First-principles data

Compound & Case & Functional & Remark & Arrhenius desorption activation energy of the intact molecule at 250 °C [eV] & log10 of the rate coefficient for molecular desorption in s⁻¹ at 150 °C & log10 of the rate coefficient for molecular desorption in s⁻¹ at 250 °C & log10 of the rate coefficient for molecular desorption in s⁻¹ at 350 °C & log10 of the rate coefficient for molecular desorption in s⁻¹ at 450 °C \\
\hline
W (110), bare & H2 adsorbed, 1.13 nm² cell & transition-state theory on rev-vdW-DF2//r2SCAN+rVV10 & this method missed its lab check on desorption; the adsorbed molecule has a nearly broken bond & 0.37 & 10.3 & 11.1 & 11.7 & 12.1 \\